DFT results

Task: estimate the PET-OMat-S (machine-learned potential) result for Ag2CuAl3 [Cmmm].
Answer: Hill shear modulus 14.48 GPa, E_Hill 41.23 GPa, ν_VRH 0.424, isotropic aggregate VP 4.163 km s⁻¹, aggregate shear-wave velocity VS 1.512 km s⁻¹ and θD^el 204.0 K

When CdTe (F-43m) is measured, the density is 5.85 g/cm³ (polycrystal, hot-pressed).
Q: What does r2SCAN give for cinnabar-phase cadmium(II) telluride?
A: The a is 4.561 angstrom, the cell length c is 10.47 angstrom, the density is 6.339 g cm⁻³, the mean nearest-neighbor separation is 2.870 angstrom, the minimum distance from Cd to its nearest neighbors is 2.870 angstrom and the longest Cd bond length in the first coordination shell is 2.873 angstrom.

Experimentally, unstrained BAs (F-43m) has a smallest direct gap of 4.12 eV (298 K, ellipsometry).
Task: estimate the r2SCAN0 result for cubic boron monoarsenide (under +1.12% shear between [110] and [001]).
Answer: theoretical direct gap Eg,dir 4.694 eV

Task: estimate the TPSS result for orthorhombic Sc2ZrN2 [Immm, no. 71].
Answer: DOS within ~0.4 eV of EF 0.480 states/eV per atom

Task: estimate the PBEsol result for monoclinic InGaNSb [Pm, no. 6] (remark: doubtful).
Answer: DOS within ~0.2 eV of EF 0.193 states/eV per atom

Task: estimate the TASK result for trigonal VNb2 [P-3m1, no. 164].
Answer: DOS within ~0.2 eV of EF 1.446 states/eV per atom

Task: estimate the TASK result for ScRuCo2C [P4/mmm] (-2% biaxial strain in the (001) plane).
Answer: DOS within ~0.2 eV of EF 0.300 states/eV per atom, spin polarisation in the vicinity of the Fermi level -56.10 % and largest single-site spin moment (m_max) 0.640 μB

Q: What does PBEsol give for monoclinic Y2HfO5 [C2/c, no. 15]?
A: The softest optical mode frequency at q = 0 (negative if unstable) is 93.78 cm-1, the mean high-frequency relative permittivity is 4.271 and the static refractive index n(0) averaged over directions is 2.067.